Task: estimate the PBEsol ΔSCF on r²SCAN geometries result for arsenic substituting for tellurium adjacent to arsenic substituting for tellurium in sphalerite-type CdTe (charge +2, atom: Cd with 1 As at 2.63 Å and 3 Te at 2.73 to 3.23 Å, 2.6 Å from the defect) (remark: such values missed their lab check, which had only other elements).
Answer: Cd 3d core-level binding energy shift from the defect-free crystal 0.60 eV